First-principles data

| Compound | Symmetry | Case | Theory | Surface energy [J/m2] |
|---|---|---|---|---|
| Pt2Si3 | P63/mmc | (10-10) surface | r²SCAN | 1.13 |
| fluorcaphite (SrCa4(PO4)3F) | - | (0001) facet | r²SCAN | 0.70 |
| Hf3 Si2 | P4/mbm | (221) facet | r²SCAN | 2.24 |
| Ba4In6O13 | Iba2 | (010) surface | r²SCAN | 1.09 |
| Li1 O6 Ti3 | C2/m | (001) facet | r²SCAN | 0.87 |
| Bi3S4 | R-3m | (0001) surface | r²SCAN+rVV10 | 0.15 |
| Lu2 O4 Sr1 | Pnma | (302) facet | r²SCAN | 1.33 |
| As1 Se4 Te1 | C2/m | (111) facet | r²SCAN+rVV10 | 0.28 |